Calculations on an O atom (in C4H13HfO4; bonded to C and Hf; one of 3 alike) of reacted Hf(OMe)4 (turned into C4H13HfO4 (with H from the slab, on O)) on amorphous SiO2 with 2.1 OSiMe3 and 2.1 OH per nm² (coverage 0.69 per nm²) with r2SCAN ΔSCF on r2SCAN+rVV10 geometries (remark: not checked against measurements; one small patch, and a learned potential made the glass; the surface is metastable, as it has a lower form; other products may be lower) yield a core-level O 1s binding-energy shift (relative to O bonded to C and Hf in gaseous Hf(OMe)4) of -1.18 eV, an initial-state part of the O 1s shift (relative to O bonded to C and Hf in gaseous Hf(OMe)4) of -0.30 eV and a final-state (screening) part of the O 1s shift (relative to O bonded to C and Hf in gaseous Hf(OMe)4) of -0.88 eV.
With PBEsol ΔSCF on HSE06 geometries, we obtain for an O atom (bonded to 2 Al at 1.71 to 2.11 Å and 1 Ga at 1.88 Å; 1.4 Å from the defect's centre; 0.8 Å into the amorphous Al2O3 from the interface) at an O vacancy (charge 0; at the interface) in a stack of overlayer of Al2O3 on (001)-oriented In0.5Ga0.5As terminated by cations (remark: atoms' shifts narrowly missed their lab check; one small model of the interface; the alloy is an ordered stand-in; includes a wider rearrangement of the stack; its carriers may lie in a trap of the stack's own; atoms move off their sites) a core-level O 1s binding-energy shift (relative to the mean line inside the amorphous Al2O3 without the defect) of -0.94 eV, an initial-state part of the O 1s shift (relative to the mean line inside the amorphous Al2O3 without the defect) of -0.07 eV and a final-state (screening) part of the O 1s shift (relative to the mean line inside the amorphous Al2O3 without the defect) of -0.87 eV.